Relaxed structures from a DFT study of interstitial O near the interface of SiO2 on Si0.5Ge0.5(001) strained to Si

They can include metastable forms and reference structures, such as a clean host or a free molecule. Learned potentials proposed many of the starting structures, and made any amorphous part.

A periodic cell (Ge44H6O70Si89, charge -2), relaxed in r2SCAN:
209
Lattice="10.8886 0 0 0 10.8886 0 0.5626 0.159 30.5215" pbc="T T T"
O 2.864 8.144 0.166
O 8.355 2.66 0.27
Si 1.69 7.069 0.586
Si 3.941 9.322 0.587
Si 1.321 1.25 0.684
Si 4.432 4.079 0.66
Si 7.51 7.356 0.722
Si 9.15 9.114 0.725
Si 7.269 1.518 0.761
Si 9.428 3.784 0.811
Si 2.811 5.365 1.851
Ge 5.627 8.226 1.913
Si 8.3 5.498 1.974
Ge 0.142 8.226 1.96
Si 2.809 10.87 1.983
Ge 5.734 2.758 2.098
Si 8.285 10.81 2.117
Ge 0.089 2.629 2.155
Ge 4.213 6.752 3.279
Ge 4.212 1.356 3.368
Si 1.532 4.064 3.377
Ge 9.71 6.779 3.411
Si 1.496 9.547 3.419
Si 7.03 4.156 3.475
Si 6.881 9.533 3.471
Ge 9.622 1.259 3.552
Si 2.884 8.16 4.723
Si 2.883 2.747 4.78
Ge 0.17 5.379 4.833
Ge 5.554 5.426 4.822
Si 8.307 8.174 4.784
Si 8.329 2.757 4.853
Ge 0.148 10.798 4.92
Ge 5.532 10.867 4.868
Ge 1.551 1.366 6.222
Ge 6.964 1.377 6.234
Si 4.194 4.069 6.223
Ge 1.572 6.8 6.194
Ge 6.976 6.808 6.216
Si 4.157 9.484 6.216
Si 9.672 4.053 6.255
Si 9.613 9.47 6.259
Ge 5.584 2.755 7.643
Si 2.868 5.405 7.629
Si 8.302 5.391 7.612
Ge 0.151 8.151 7.625
Ge 5.58 8.192 7.632
Si 2.842 10.833 7.62
Si 8.289 10.848 7.633
Ge 0.164 2.726 7.663
Ge 4.185 1.338 9.007
Si 1.552 4.064 9.049
Si 6.985 4.073 9.047
Ge 9.653 6.75 9.021
Si 1.51 9.506 9.035
Si 6.953 9.53 9.047
Ge 9.635 1.328 9.057
Ge 4.206 6.784 9.052
Si 2.89 2.723 10.439
Ge 11.034 5.364 10.446
Si 2.854 8.187 10.439
Si 8.304 8.15 10.389
Ge 5.556 10.873 10.443
Si 8.304 2.732 10.461
Ge 5.605 5.391 10.464
Ge 11.024 10.818 10.468
Ge 1.563 1.333 11.844
Ge 1.541 6.761 11.837
Si 4.17 9.547 11.843
Si 9.6 9.459 11.815
Ge 6.919 1.382 11.872
Si 4.226 4.043 11.863
Si 9.662 4.043 11.87
Ge 7.009 6.79 11.857
Ge 11.067 2.702 13.249
Si 2.913 5.391 13.241
Ge 10.964 8.095 13.209
Ge 5.583 8.217 13.186
Si 8.225 10.784 13.174
Si 8.341 5.387 13.277
Si 2.867 10.861 13.312
Ge 5.562 2.764 13.376
Ge 9.613 1.226 14.505
Si 1.592 4.05 14.631
Ge 4.271 6.821 14.615
Si 1.468 9.42 14.555
Si 7.021 4.124 14.74
Ge 9.642 6.751 14.75
Si 6.911 9.509 14.657
Ge 4.175 1.351 14.824
Si 10.941 10.69 15.863
Si 8.37 2.629 15.966
Si 2.816 8.14 15.966
Ge 11.131 5.352 16.074
Ge 5.82 5.692 16.112
Si 8.251 8.198 16.061
Si 3.023 2.967 16.193
Ge 5.607 10.826 16.185
O 1.085 0.828 16.611
Si 10.091 3.571 17.228
Si 4.242 4.562 17.336
Si 9.437 9.703 17.344
Si 7.31 1.113 17.408
Si 1.836 6.544 17.375
Si 3.992 9.532 17.406
Si 0.812 1.974 17.729
O 2.303 2.635 17.681
Ge 6.949 7.152 17.767
O 3.076 5.596 17.88
O 8.42 10.886 17.884
H 3.063 10.503 18.047
O 5.016 3.904 18.597
H 9.702 3.974 18.588
O 10.009 8.905 18.648
O 6.788 1.936 18.704
O 1.125 7.171 18.687
Si 5.369 8.509 18.966
O 11.226 1.247 19.079
O 7.573 4.402 19.268
Si 6.335 3.351 19.358
O 9.616 6.361 19.399
Si 10.648 7.624 19.43
Si 8.034 5.947 19.589
O 5.961 9.843 19.727
O 4.87 7.481 20.134
Si 10.965 1.256 20.686
O 5.892 3.088 20.86
O 11.071 8.114 20.897
O 9.381 1.228 21.052
O 7.699 6.213 21.125
O 4.657 0.797 21.241
O 0.752 2.613 21.214
Si 5.674 10.431 21.235
O 0.726 10.757 21.223
O 3.322 3.015 21.492
Si 4.757 2.341 21.742
Si 4.7 7.66 21.769
O 7.067 10.984 21.789
Si 10.931 9.418 21.864
O 1.666 5.001 21.961
O 9.342 9.694 22.005
Si 8.622 0.249 22.138
Si 1.863 3.383 22.105
O 3.16 7.272 22.085
O 4.986 9.231 22.067
O 5.712 6.743 22.6
Si 7.198 6.051 22.697
Si 2.377 6.117 22.915
O 6.954 4.469 23.039
O 5.236 2.478 23.272
O 0.76 9.161 23.259
O 8.797 0.859 23.597
O 1.649 2.829 23.601
O 3.516 5.288 23.707
O 8.261 6.634 23.685
O 1.33 6.741 23.958
Si 6.263 3.459 24.091
H 2.072 3.257 24.354
Si 0.631 8.115 24.503
O 7.271 8.523 24.814
O 7.286 2.532 24.905
O 10.032 7.904 24.938
Si 8.165 1.169 25.066
O 5.41 4.314 25.174
Si 4.023 5.124 25.226
Si 8.464 7.444 25.249
O 1.509 8.721 25.708
O 7.323 10.865 25.671
O 2.845 4.199 25.876
O 9.468 1.54 25.962
O 8.634 5.873 25.994
O 4.165 6.539 25.953
Si 7.113 9.31 26.352
O 5.486 8.839 26.531
H 2.98 10.596 26.536
O 0.839 2.725 26.715
O 8.288 8.235 26.829
Si 2.21 9.427 26.97
Si 10.205 2.317 27.141
Si 4.589 7.656 27.072
Si 2.116 3.583 27.172
Si 8.972 5.29 27.43
O 9.417 3.693 27.482
O 3.198 8.31 27.642
O 3.178 2.626 27.922
O 5.372 4.132 27.99
O 1.084 9.958 28.032
O 7.038 10.118 27.972
O 5.444 1.427 28.246
O 1.704 4.799 28.15
O 10.233 6.074 28.161
O 5.345 6.787 28.238
O 10.371 1.247 28.381
O 7.668 5.369 28.411
Si 4.657 2.786 28.548
Si 6.09 5.432 28.674
Si 6.231 0.162 28.927
Si 0.588 5.554 29.032
Si 11.03 10.799 29.028
O 9.933 9.8 29.706
O 1.382 6.737 29.817
H 7.779 7.293 29.815
O 5.092 10.223 29.804
O 7.207 0.895 30.03
O 10.907 4.49 30.117
O 4.508 3.059 30.156
O 1 0.35 30.343
H 2.471 2.36 30.267
O 5.87 5.303 30.301

A periodic cell (Ge44H6O70Si89), relaxed in r2SCAN:
209
Lattice="10.8886 0 0 0 10.8886 0 0.5626 0.159 30.5215" pbc="T T T"
O 2.886 8.154 0.177
O 8.382 2.665 0.292
Si 1.73 7.068 0.63
Si 1.325 1.194 0.714
Si 4.395 4.079 0.665
Si 3.958 9.311 0.666
Si 7.305 1.519 0.795
Si 7.498 7.32 0.791
Si 9.157 9.042 0.776
Si 9.442 3.764 0.925
Si 2.813 5.362 1.887
Si 8.292 5.477 2.043
Ge 0.149 8.191 1.996
Ge 5.63 8.211 1.972
Si 2.827 10.871 2.028
Ge 5.717 2.747 2.077
Si 8.303 10.789 2.122
Ge 0.117 2.587 2.2
Ge 4.2 6.747 3.317
Ge 4.215 1.37 3.396
Si 1.529 4.065 3.404
Si 1.485 9.545 3.439
Si 6.992 4.141 3.492
Ge 9.703 6.775 3.457
Si 6.886 9.55 3.492
Ge 9.618 1.237 3.578
Si 2.869 8.165 4.74
Si 2.882 2.763 4.802
Ge 5.538 5.426 4.844
Si 8.303 8.194 4.804
Si 8.313 2.752 4.852
Ge 0.167 5.38 4.859
Ge 0.142 10.793 4.945
Ge 5.537 10.886 4.884
Ge 1.532 1.388 6.222
Si 4.175 4.09 6.248
Ge 1.553 6.819 6.21
Ge 6.95 6.836 6.21
Si 4.145 9.503 6.207
Ge 6.952 1.401 6.251
Si 9.646 4.064 6.25
Si 9.598 9.487 6.284
Si 2.85 5.436 7.641
Si 8.276 5.424 7.585
Ge 5.557 8.221 7.627
Ge 11.024 8.172 7.639
Si 2.829 10.855 7.599
Si 8.276 10.88 7.644
Ge 11.028 2.75 7.656
Ge 5.572 2.784 7.655
Ge 4.158 1.358 8.983
Si 1.518 4.099 9.037
Si 6.961 4.141 9.033
Ge 9.609 6.776 9.001
Si 1.498 9.55 9.022
Si 6.922 9.567 9.037
Ge 9.611 1.374 9.06
Ge 4.173 6.835 9.053
Si 2.864 2.748 10.399
Si 8.283 2.814 10.435
Ge 10.983 5.4 10.417
Si 2.822 8.239 10.44
Si 8.278 8.194 10.363
Ge 5.522 10.91 10.427
Ge 11.024 10.874 10.447
Ge 5.58 5.458 10.454
Ge 1.542 1.396 11.837
Ge 6.87 1.482 11.8
Si 4.181 4.087 11.8
Ge 1.456 6.819 11.794
Ge 6.973 6.872 11.847
Si 9.589 9.515 11.759
Si 4.136 9.605 11.844
Si 9.639 4.097 11.875
Si 8.232 10.914 13.032
Si 2.803 5.397 13.132
Si 8.312 5.471 13.249
Ge 10.91 8.162 13.201
Ge 5.555 8.298 13.197
Ge 5.512 2.838 13.326
Ge 11.053 2.76 13.258
Si 2.835 10.933 13.312
Ge 9.592 1.262 14.47
Ge 4.141 6.808 14.45
Si 1.42 9.492 14.54
Si 6.922 9.741 14.521
Si 1.544 4.133 14.655
Si 6.996 4.176 14.671
Ge 4.11 1.483 14.807
Ge 9.567 6.84 14.755
Si 8.384 2.716 15.896
Si 2.795 8.168 15.86
Si 8.167 8.406 15.948
Si 10.882 10.725 15.879
Ge 5.656 5.679 15.954
Ge 5.661 0.177 16.102
Ge 11.085 5.46 16.093
Si 2.97 3.052 16.247
O 1.01 0.898 16.606
Si 4.466 9.258 17.013
Ge 6.279 7.671 17.141
Si 10.038 3.662 17.236
Si 7.351 1.309 17.428
Si 4.198 4.646 17.391
Si 1.823 6.653 17.369
Si 9.353 9.776 17.393
Si 0.745 2.02 17.747
O 2.237 2.675 17.721
O 8.395 0.131 17.935
O 3.036 5.691 17.916
H 3.977 9.535 18.389
H 9.478 4.054 18.544
O 6.944 2.268 18.697
O 5.029 4.099 18.682
O 1.092 7.306 18.666
O 9.873 8.909 18.693
O 11.193 1.21 19.079
Si 6.363 3.595 19.443
Si 6.234 8.067 19.416
Si 10.639 7.695 19.47
O 7.452 4.819 19.557
O 9.716 6.353 19.648
O 6.172 9.675 19.774
O 4.925 7.387 20.124
O 7.518 7.47 20.198
Si 8.258 6.036 20.302
Si 10.992 1.255 20.68
O 5.918 3.138 20.921
O 11.109 8.215 20.927
O 9.416 1.215 21.095
O 4.81 0.704 21.166
O 0.78 2.626 21.159
Si 5.803 10.314 21.231
O 0.789 10.813 21.322
O 3.365 2.841 21.565
Si 4.841 2.233 21.728
Si 4.783 7.55 21.736
O 1.779 4.931 21.924
O 8.316 5.727 21.888
Si 11.023 9.463 21.946
O 7.143 10.891 21.9
Si 1.905 3.306 22.089
O 3.255 7.212 22.121
O 5.146 9.1 22.103
Si 8.682 0.279 22.208
O 9.457 9.749 22.25
O 5.804 6.523 22.456
Si 2.485 6.02 22.886
Si 7.173 5.886 23.034
O 5.331 2.281 23.273
O 0.868 9.101 23.332
O 8.778 1.006 23.642
O 1.588 2.791 23.585
O 6.932 4.4 23.601
O 3.609 5.178 23.696
O 1.449 6.634 23.956
O 7.663 6.888 24.203
Si 6.123 3.215 24.332
H 1.884 3.276 24.362
Si 0.739 7.984 24.491
O 10.093 7.64 24.803
Si 8.153 1.068 25.123
O 7.108 2.295 25.213
Si 3.903 4.975 25.26
O 5.09 3.902 25.365
Si 8.707 7.116 25.408
O 7.395 10.559 25.464
O 1.427 8.527 25.834
O 2.557 4.298 25.862
O 4.236 6.402 25.927
O 9.38 1.353 26.133
O 8.885 5.672 26.132
O 5.596 8.681 26.265
H 2.905 10.507 26.4
O 8.145 8.226 26.456
Si 7.029 9.405 26.541
O 0.806 2.593 26.762
Si 4.671 7.551 26.983
Si 2.233 9.338 26.976
Si 2.058 3.515 27.185
Si 10.215 2.136 27.261
Si 9.084 5.091 27.625
O 3.355 8.299 27.562
O 9.434 3.506 27.657
O 3.26 2.607 27.754
O 5.44 4.128 27.995
O 6.978 10.123 27.995
O 5.521 6.798 28.146
O 1.195 9.854 28.116
O 5.46 1.424 28.277
O 1.711 4.637 28.279
O 10.303 5.968 28.262
O 10.43 1.077 28.469
Si 4.662 2.804 28.527
O 7.727 5.321 28.462
Si 6.14 5.411 28.707
Si 6.213 0.204 29.037
Si 11.101 10.643 29.132
Si 0.672 5.491 29.162
O 9.972 9.629 29.709
O 1.489 6.722 29.806
H 7.756 7.274 29.88
O 5.129 10.209 29.856
O 7.299 0.893 30.005
O 4.424 3.108 30.107
H 2.4 2.226 30.175
O 10.956 4.503 30.267
O 5.832 5.324 30.3
O 1.008 0.201 30.465

A periodic cell (Ge44H6O70Si89), relaxed in r2SCAN:
209
Lattice="10.8886 0 0 0 10.8886 0 0.5626 0.159 30.5215" pbc="T T T"
O 2.864 8.144 0.144
O 8.376 2.657 0.269
Si 1.692 7.071 0.6
Si 3.935 9.305 0.635
Si 1.309 1.216 0.708
Si 4.384 4.122 0.651
Si 7.282 1.53 0.778
Si 7.495 7.329 0.77
Si 9.135 9.078 0.755
Si 9.445 3.766 0.865
Si 2.794 5.38 1.881
Si 8.306 5.48 2.009
Ge 0.136 8.214 1.973
Ge 5.618 8.213 1.951
Si 2.809 10.864 2.007
Ge 5.714 2.779 2.06
Si 8.28 10.803 2.121
Ge 0.109 2.613 2.186
Ge 4.202 6.75 3.312
Ge 4.214 1.37 3.368
Si 1.53 4.068 3.405
Ge 9.71 6.776 3.437
Si 1.486 9.539 3.434
Si 7.013 4.144 3.48
Si 6.878 9.54 3.488
Ge 9.62 1.245 3.564
Si 2.874 8.163 4.744
Si 2.888 2.753 4.795
Ge 5.553 5.422 4.836
Si 8.306 8.181 4.797
Si 8.32 2.749 4.856
Ge 0.17 5.383 4.858
Ge 0.145 10.794 4.935
Ge 5.531 10.884 4.875
Ge 1.547 1.372 6.225
Ge 6.963 1.383 6.25
Si 4.195 4.073 6.242
Ge 1.569 6.806 6.217
Ge 6.972 6.815 6.219
Si 4.152 9.498 6.218
Si 9.661 4.054 6.258
Si 9.611 9.472 6.277
Si 2.871 5.413 7.644
Si 8.298 5.401 7.612
Ge 0.151 8.159 7.645
Ge 5.576 8.204 7.629
Si 2.838 10.844 7.624
Si 8.291 10.856 7.645
Ge 0.16 2.734 7.664
Ge 5.588 2.764 7.66
Ge 4.178 1.348 9.01
Ge 9.648 6.753 9.026
Si 1.512 9.523 9.046
Si 6.947 9.538 9.047
Ge 9.637 1.341 9.063
Si 1.548 4.072 9.052
Si 6.988 4.095 9.056
Ge 4.207 6.804 9.057
Si 2.888 2.736 10.442
Ge 11.033 5.373 10.448
Si 2.858 8.206 10.447
Si 8.301 8.161 10.384
Ge 5.549 10.882 10.438
Si 8.315 2.759 10.462
Ge 5.607 5.417 10.469
Ge 11.031 10.842 10.477
Ge 6.907 1.413 11.842
Ge 1.533 6.779 11.83
Si 9.593 9.479 11.801
Ge 1.568 1.355 11.861
Si 4.218 4.073 11.855
Si 9.681 4.052 11.887
Ge 7.016 6.81 11.865
Si 4.171 9.568 11.855
Si 8.217 10.826 13.131
Si 2.895 5.408 13.236
Ge 10.958 8.12 13.194
Ge 5.595 8.244 13.191
Ge 11.086 2.72 13.287
Si 8.357 5.406 13.275
Si 2.871 10.885 13.33
Ge 5.562 2.793 13.35
Ge 9.604 1.222 14.493
Ge 4.26 6.838 14.588
Si 1.453 9.435 14.551
Si 6.919 9.579 14.631
Si 1.616 4.078 14.678
Si 7.04 4.118 14.713
Ge 9.664 6.766 14.745
Ge 4.183 1.411 14.821
Si 2.809 8.156 15.942
Si 10.932 10.708 15.873
Si 8.39 2.638 15.958
Ge 5.805 5.67 16.048
Si 8.304 8.287 15.995
Ge 11.153 5.396 16.112
Ge 5.635 10.908 16.173
Si 3.052 2.996 16.259
O 1.044 0.937 16.534
Si 10.078 3.617 17.241
Si 3.865 9.726 17.284
Si 7.347 1.16 17.448
Si 4.295 4.591 17.397
Si 1.88 6.58 17.412
Si 9.457 9.724 17.397
Ge 6.707 7.419 17.515
Si 0.797 2.009 17.725
O 2.3 2.642 17.73
H 2.903 10.718 17.825
O 3.12 5.629 17.918
O 8.428 10.902 17.939
H 9.6 4.006 18.574
O 6.873 2.029 18.745
O 5.144 4.042 18.678
O 1.196 7.232 18.734
O 9.994 8.864 18.689
Si 5.166 8.698 18.832
O 11.238 1.171 19.04
O 7.343 6.968 19.16
Si 6.415 3.413 19.46
Si 10.71 7.631 19.483
O 7.671 4.435 19.599
O 9.783 6.296 19.589
O 5.889 9.911 19.68
O 4.618 7.631 19.947
Si 8.234 5.928 19.975
Si 10.977 1.251 20.634
O 5.891 3.048 20.931
O 9.392 1.214 21.012
O 11.121 8.175 20.951
O 0.734 2.639 21.117
Si 5.685 10.398 21.218
O 0.757 10.809 21.296
O 4.651 0.741 21.352
O 3.307 2.961 21.535
O 8.149 6.112 21.585
Si 4.647 7.64 21.571
Si 4.745 2.3 21.783
O 7.095 10.919 21.772
O 1.677 4.989 21.894
Si 10.981 9.461 21.918
O 3.145 7.276 22.048
O 5.094 9.131 22.048
Si 8.634 0.279 22.11
Si 1.827 3.366 22.052
O 9.397 9.74 22.145
O 5.666 6.562 22.205
Si 7.077 6.025 22.788
Si 2.406 6.081 22.839
O 5.214 2.455 23.327
O 6.962 4.488 23.285
O 0.789 9.158 23.338
O 1.511 2.843 23.545
O 8.726 0.984 23.556
O 3.547 5.25 23.64
O 1.387 6.682 23.933
O 7.531 6.944 24.047
Si 6.176 3.416 24.207
H 1.923 3.259 24.31
Si 0.636 8.009 24.464
O 9.976 7.647 24.671
Si 8.111 1.163 25.031
O 7.181 2.484 25.057
Si 3.915 5.085 25.195
O 5.284 4.248 25.269
Si 8.568 7.176 25.269
O 7.251 10.724 25.429
O 2.684 4.222 25.812
O 4.076 6.537 25.869
O 1.257 8.515 25.855
O 9.351 1.401 26.041
O 8.748 5.766 26.061
O 5.489 8.787 26.235
O 8.032 8.333 26.28
H 2.745 10.526 26.263
Si 6.93 9.513 26.463
O 0.768 2.656 26.695
Si 4.568 7.644 26.942
Si 2.108 9.383 26.926
Si 2.039 3.548 27.132
Si 10.167 2.201 27.177
O 9.367 3.572 27.536
Si 8.989 5.155 27.539
O 3.261 8.395 27.539
O 3.16 2.615 27.822
O 6.938 10.172 27.948
O 5.315 4.162 27.959
O 1.651 4.747 28.131
O 5.424 6.84 28.07
O 1.115 9.938 28.081
O 10.208 6.005 28.22
O 5.407 1.454 28.271
O 10.358 1.155 28.406
O 7.626 5.347 28.381
Si 4.593 2.824 28.536
Si 6.041 5.452 28.641
Si 6.175 0.229 29.014
Si 0.605 5.517 29.084
Si 11.028 10.731 29.097
O 9.915 9.707 29.694
O 1.421 6.721 29.791
O 5.106 10.208 29.828
H 7.757 7.266 29.861
O 7.26 0.909 29.991
O 4.419 3.122 30.123
H 2.423 2.255 30.201
O 10.932 4.462 30.159
O 5.765 5.376 30.243
O 0.943 0.291 30.423

A periodic cell (Ge44H6O70Si89, charge -1, net moment 1 μB), relaxed in r2SCAN:
209
Lattice="10.8886 0 0 0 10.8886 0 0.5626 0.159 30.5215" pbc="T T T"
O 2.875 8.132 0.133
O 8.389 2.643 0.264
Si 1.705 7.063 0.609
Si 3.943 9.291 0.644
Si 1.323 1.209 0.72
Si 4.394 4.108 0.664
Si 7.295 1.52 0.787
Si 7.505 7.322 0.783
Si 9.142 9.066 0.762
Si 9.453 3.752 0.877
Si 2.801 5.366 1.884
Si 8.316 5.466 2.012
Ge 0.145 8.205 1.976
Ge 5.625 8.204 1.959
Si 2.819 10.85 2.011
Ge 5.726 2.767 2.069
Si 8.289 10.788 2.125
Ge 0.116 2.597 2.196
Ge 4.207 6.738 3.319
Ge 4.222 1.357 3.375
Si 1.542 4.053 3.407
Ge 9.719 6.765 3.441
Si 1.498 9.527 3.438
Si 7.029 4.133 3.485
Si 6.889 9.527 3.493
Ge 9.622 1.231 3.575
Si 2.882 8.152 4.745
Si 2.897 2.743 4.795
Ge 5.565 5.406 4.838
Si 8.315 8.172 4.794
Si 8.327 2.742 4.859
Ge 0.179 5.364 4.86
Ge 0.155 10.776 4.939
Ge 5.541 10.867 4.879
Ge 1.561 1.357 6.227
Si 4.203 4.057 6.242
Ge 1.582 6.788 6.218
Ge 6.989 6.801 6.221
Si 4.16 9.48 6.221
Ge 6.976 1.368 6.253
Si 9.67 4.037 6.263
Si 9.617 9.454 6.278
Si 2.88 5.392 7.639
Si 8.307 5.381 7.608
Ge 0.16 8.145 7.64
Ge 5.586 8.19 7.625
Si 2.847 10.823 7.621
Si 8.298 10.836 7.639
Ge 0.17 2.721 7.662
Ge 5.597 2.752 7.657
Ge 4.185 1.332 9.007
Si 1.562 4.055 9.05
Ge 9.652 6.738 9.022
Si 1.524 9.505 9.043
Si 6.959 9.521 9.044
Ge 9.642 1.325 9.059
Si 7.002 4.077 9.052
Ge 4.212 6.787 9.053
Si 2.899 2.723 10.438
Ge 11.044 5.355 10.44
Si 8.311 8.149 10.378
Si 2.868 8.192 10.44
Ge 5.559 10.861 10.429
Si 8.325 2.745 10.455
Ge 5.618 5.397 10.46
Ge 11.04 10.821 10.47
Ge 6.923 1.391 11.835
Si 4.231 4.054 11.849
Ge 1.55 6.758 11.823
Si 9.604 9.459 11.798
Si 4.178 9.552 11.846
Ge 1.582 1.333 11.852
Si 9.69 4.036 11.879
Ge 7.029 6.791 11.856
Si 8.23 10.805 13.126
Si 2.908 5.386 13.226
Ge 10.973 8.102 13.184
Ge 5.606 8.23 13.18
Ge 11.101 2.707 13.273
Ge 5.576 2.777 13.341
Si 8.366 5.386 13.265
Si 2.882 10.864 13.322
Ge 9.618 1.208 14.484
Si 1.464 9.418 14.544
Ge 4.268 6.824 14.579
Si 6.929 9.562 14.626
Si 1.629 4.06 14.669
Si 7.052 4.103 14.706
Ge 9.674 6.748 14.736
Ge 4.192 1.397 14.813
Si 8.402 2.622 15.95
Si 2.82 8.143 15.936
Si 10.941 10.689 15.861
Ge 5.816 5.655 16.037
Si 8.316 8.271 15.986
Ge 11.166 5.381 16.102
Si 3.064 2.982 16.249
Ge 5.647 10.896 16.165
O 1.056 0.907 16.54
Si 10.092 3.6 17.229
Si 3.878 9.711 17.277
Si 7.361 1.143 17.437
Si 4.306 4.578 17.385
Si 1.894 6.562 17.402
Si 9.466 9.707 17.384
Ge 6.72 7.399 17.503
Si 0.81 1.993 17.714
O 2.313 2.624 17.724
H 2.926 10.7 17.843
O 3.134 5.615 17.921
O 8.441 10.886 17.94
H 9.623 3.982 18.569
O 6.888 2.01 18.741
O 5.155 4.026 18.67
O 1.209 7.213 18.73
O 10.004 8.849 18.684
Si 5.184 8.68 18.817
O 0.366 1.167 19.043
O 7.352 6.949 19.159
Si 6.426 3.395 19.448
Si 10.722 7.615 19.471
O 7.684 4.416 19.601
O 9.796 6.28 19.59
O 5.905 9.892 19.677
O 4.634 7.618 19.943
Si 8.245 5.911 19.969
Si 10.987 1.24 20.631
O 5.901 3.033 20.922
O 11.133 8.161 20.944
O 9.401 1.202 21.012
O 0.74 2.624 21.131
Si 5.696 10.382 21.208
O 4.66 0.725 21.344
O 0.763 10.796 21.296
O 3.316 2.945 21.534
O 8.162 6.093 21.583
Si 4.662 7.628 21.564
Si 4.757 2.285 21.773
O 7.102 10.909 21.771
O 1.691 4.975 21.896
Si 10.987 9.445 21.908
O 3.161 7.262 22.046
O 5.106 9.118 22.045
Si 8.643 0.264 22.105
Si 1.839 3.352 22.056
O 9.402 9.723 22.135
O 5.68 6.551 22.206
Si 7.09 6.011 22.785
Si 2.421 6.069 22.838
O 5.227 2.438 23.318
O 6.97 4.474 23.283
O 0.793 9.145 23.332
O 8.739 0.962 23.554
O 1.532 2.835 23.553
O 3.559 5.238 23.642
O 1.4 6.673 23.93
O 7.545 6.928 24.046
Si 6.185 3.399 24.201
H 1.942 3.257 24.316
Si 0.646 7.998 24.461
O 9.988 7.631 24.671
Si 8.125 1.147 25.03
O 7.192 2.467 25.049
Si 3.927 5.072 25.197
O 5.291 4.225 25.265
Si 8.579 7.162 25.271
O 7.265 10.71 25.432
O 2.692 4.216 25.817
O 1.269 8.508 25.849
O 4.098 6.524 25.865
O 9.368 1.393 26.033
O 8.761 5.754 26.064
O 5.503 8.775 26.241
O 8.044 8.322 26.278
H 2.766 10.509 26.266
Si 6.943 9.502 26.471
O 0.782 2.646 26.698
Si 4.583 7.629 26.947
Si 2.12 9.37 26.928
Si 2.052 3.539 27.14
Si 10.18 2.188 27.178
O 9.376 3.559 27.53
Si 9.003 5.142 27.545
O 3.27 8.375 27.535
O 3.177 2.605 27.819
O 5.33 4.148 27.958
O 6.952 10.163 27.951
O 1.662 4.735 28.138
O 5.438 6.824 28.071
O 1.124 9.927 28.075
O 10.225 5.99 28.217
O 5.417 1.438 28.268
O 10.366 1.138 28.398
O 7.638 5.334 28.38
Si 4.608 2.811 28.541
Si 6.054 5.436 28.649
Si 6.186 0.218 29.024
Si 0.616 5.505 29.097
Si 11.04 10.719 29.102
O 9.931 9.695 29.695
O 1.432 6.711 29.794
O 5.119 10.193 29.83
H 7.761 7.257 29.873
O 7.271 0.907 29.991
O 4.437 3.11 30.123
H 2.435 2.256 30.216
O 10.937 4.448 30.161
O 5.775 5.36 30.246
O 0.964 0.29 30.412
